First-principles data

amorphous Ta32Ti7Te61 oxide by r²SCAN (remark: a learned potential made the glass) → static dielectric constant ε0 21.2
non-crystalline silicon germanium magnesium oxide (Si₀.₅₆Ge₀.₂₄Mg₀.₂O₁.₈) by r²SCAN (remark: a learned potential made the glass) → static dielectric constant ε0 5.93
non-crystalline Si₀.₅₆₇N₀.₄₃₃:H (33 at.% H, ρ = 2.060 g/cm³) by r²SCAN (remark: a learned potential made the glass) → static dielectric constant ε0 6.88
non-crystalline titanium tantalum aluminum oxide (Ti₀.₅₂Ta₀.₃Al₀.₁₈O₂.₀₆) by r²SCAN (remark: a learned potential made the glass) → static dielectric constant ε0 21.2
amorphous Sn56Zn29W15 oxide by r²SCAN (remark: a learned potential made the glass) → static dielectric constant ε0 14.2
non-crystalline IGTO (Sn:Ga:In = 49:40:11) by r²SCAN (remark: a learned potential made the glass) → static dielectric constant ε0 13.5
amorphous Si-Zr-Ca-O (cation ratio Si:Zr:Ca = 62:22:16) by r²SCAN (remark: a learned potential made the glass) → static dielectric constant ε0 7.24
non-crystalline Te-As-S (35 at.% As and 12 at.% S, balance Te) by r²SCAN (remark: a learned potential made the glass) → static dielectric constant ε0 23.7
non-crystalline Se-Ge-As (28 at.% Ge and 25 at.% As, balance Se) by r²SCAN (remark: a learned potential made the glass) → static dielectric constant ε0 12.1
non-crystalline Si₀.₆₃₅N₀.₃₆₅:H (15 at.% H, ρ = 2.402 g/cm³) by r²SCAN (remark: a learned potential made the glass) → static dielectric constant ε0 10.4
non-crystalline silicon boron potassium oxide (Si₀.₅₄B₀.₃₈K₀.₀₈O₁.₆₉) by r²SCAN (remark: a learned potential made the glass) → static dielectric constant ε0 4.04
non-crystalline silicon aluminum boron oxide (Si₀.₃₉Al₀.₃₂B₀.₂₉O₁.₆₉₅) by r²SCAN (remark: a learned potential made the glass) → static dielectric constant ε0 4.84
non-crystalline Te-Se-As-Ge (25 at.% Se, 24 at.% As and 21 at.% Ge, balance Te) by r²SCAN (remark: a learned potential made the glass) → static dielectric constant ε0 17.4
non-crystalline titanium niobium tantalum oxide (Ti₀.₆₇Nb₀.₂₇Ta₀.₀₆O₂.₁₆₅) by r²SCAN (remark: a learned potential made the glass) → static dielectric constant ε0 26.6
non-crystalline (Ge₀.₅₃Hf₀.₄₇)O₂ by r²SCAN (remark: a learned potential made the glass) → static dielectric constant ε0 11.6
non-crystalline In-Si-O (cation ratio In:Si = 76:24) by r²SCAN (remark: a learned potential made the glass) → static dielectric constant ε0 13.3
non-crystalline silicon boron strontium oxide (Si₀.₆₈B₀.₂₁Sr₀.₁₁O₁.₇₈₅) by r²SCAN (remark: a learned potential made the glass) → static dielectric constant ε0 5.02
non-crystalline silicon lithium sodium oxide (Si₀.₇₁Li₀.₁₇Na₀.₁₂O₁.₅₆₅) by r²SCAN (remark: a learned potential made the glass) → static dielectric constant ε0 5.30
non-crystalline (Hf₀.₅₆Zr₀.₃₉Ti₀.₀₅)O₂ by r²SCAN (remark: a learned potential made the glass) → static dielectric constant ε0 20.7
non-crystalline Al₃₄Hf₅Si₂.₅O₄₃.₉N₁₄.₆ by r²SCAN (remark: a learned potential made the glass) → static dielectric constant ε0 10.2
non-crystalline (Y₀.₅₇Sc₀.₄₃)₂O₃ by r²SCAN (remark: a learned potential made the glass) → static dielectric constant ε0 19.2
non-crystalline IGZO (Zn:In:Ga = 67:20:13) by r²SCAN (remark: a learned potential made the glass) → static dielectric constant ε0 12.9
non-crystalline zirconium niobium titanium oxide (Zr₀.₃₆Nb₀.₃₅Ti₀.₂₉O₂.₁₇₅) by r²SCAN (remark: a learned potential made the glass) → static dielectric constant ε0 23.5
non-crystalline Si₂₇B₉.₅Al₃.₂O₃₅N₂₅.₃ by r²SCAN (remark: a learned potential made the glass) → static dielectric constant ε0 5.40